First-principles data

4H-SiC, Al at an interstitial site, 4H phase, 1 × 10^20 cm^-3 of defects with charge +3, ignoring phonon scattering by free carriers; PBEsol (partly with r2SCAN force constants) + T-matrix and Boltzmann transport (remark: the same calculation in r2SCAN missed its lab check on dopants that give free carriers; the defect's scattering is probably a little low); mean inverse phonon lifetime at 2 THz from defect-induced force-constant changes alone 0.062 ns⁻¹; mean inverse phonon lifetime at 3 THz from defect-induced force-constant changes alone 0.35 ns⁻¹; mean inverse phonon lifetime at 4 THz from defect-induced force-constant changes alone 1.3 ns⁻¹; mean inverse phonon lifetime at 6 THz from defect-induced force-constant changes alone 10 ns⁻¹; mean inverse phonon lifetime at 8 THz from defect-induced force-constant changes alone 110 ns⁻¹; mean inverse phonon lifetime at 12 THz from defect-induced force-constant changes alone 200 ns⁻¹